formula  symmetry  experimental value  functional  theoretical least direct gap [eV]
2H-NbLiS$_{2}$  -  -  HSE06  1.97
2H-tungsten diselenide  -  smallest direct gap = 1.71 eV (2H, 77 K, A exciton transition energy, exciton binding not added)  HSE06  1.94
HgBa$_{2}$O$_{2}$Cl$_{2}$  Cmce  -  HSE06  3.72
corderoite (Hg$_{3}$S$_{2}$Cl$_{2}$)  -  optical gap = 3.2 eV  HSE06  3.15
KH4F5  I41/a  -  HSE06  10.05
3R-Lu$_{2}$CCl$_{2}$  -  -  HSE06  1.85
zinc-blende BePo  F-43m  -  HSE06  2.52
åkermanite (dicalcium magnesium disilicate)  -  -  r2SCAN  5.70